{"formula": "CCHCHCCHCO* on Ir(111)", "xc": "rev-vdW-DF2", "remark": "this method missed its lab check", "formation energy relative to CH4(g), H2O(g) and H2(g) [eV]": 6.12}